Calculated properties

Sn₃HfS₅Se₃ (Cm), selenium-site bromine (site 2 of 3), 1 in every 6 substituted by r2SCAN => calculated widest DOS gap near the Fermi level E_F 0.618 eV, calculated HOMO-LUMO gap 0.000 eV
fergusonite yttrium niobate by DD-RSH-CAM => calculated widest DOS gap near the Fermi level E_F 6.503 eV, calculated HOMO-LUMO gap 6.503 eV [lab value: optical gap 4.4 eV (luminescence excitation spectrum)]
SnCdAg₂S₃Se (Cm), silver-site mercury, 1 in every 8 substituted by HSE06 => calculated widest DOS gap near the Fermi level E_F 0.835 eV, calculated HOMO-LUMO gap 0.000 eV
Zr₅K₄O₁₂ (P3̄m1), potassium-site cesium (site 2 of 2), 1 in every 8 substituted by HSE06 => calculated widest DOS gap near the Fermi level E_F 4.742 eV, calculated HOMO-LUMO gap 4.742 eV